Relaxed structures from a DFT study of the gas-phase protolysis MoO2I2 + (CH3)2NNH2 → MoO2(CH3N(CH3)NH)I + HI

They can include metastable forms and fragments. Learned potentials proposed many of the starting structures.

A free molecule (2 C, 7 H, 1 I, 1 Mo, 2 N and 2 O atoms, singlet), relaxed in ωB97X-D3(BJ):
15
pbc="F F F"
Mo 1.179 -1.344 -0.484
C -1.129 0.672 -0.793
H -1.31 1.759 -0.764
H -0.882 0.359 -1.817
H -2.028 0.131 -0.469
N -0.021 0.324 0.105
C -0.278 0.627 1.517
H 0.603 0.339 2.103
H -0.464 1.706 1.641
H -1.148 0.044 1.849
N 1.281 0.656 -0.316
H 1.259 1.194 -1.178
I -0.832 -2.862 0.358
O 1.275 -1.678 -2.126
O 2.494 -1.927 0.373

The reactants' complex (2 C, 8 H, 2 I, 1 Mo, 2 N and 2 O atoms, singlet), relaxed in ωB97X-D3(BJ):
17
pbc="F F F"
Mo -1.125 -1.048 1.091
I -3.01 -0.121 -0.571
I -2.977 -2.467 2.29
O -0.017 -2.228 0.683
O -0.555 -0.091 2.335
C 0.347 -0.109 -1.629
H -0.626 0 -2.12
H 0.646 -1.165 -1.65
H 1.093 0.516 -2.144
N 0.243 0.319 -0.22
C 1.595 0.245 0.385
H 2.277 0.89 -0.188
H 1.545 0.588 1.425
H 1.935 -0.797 0.367
N -0.112 1.72 -0.218
H -0.203 1.979 0.763
H -1.056 1.768 -0.598
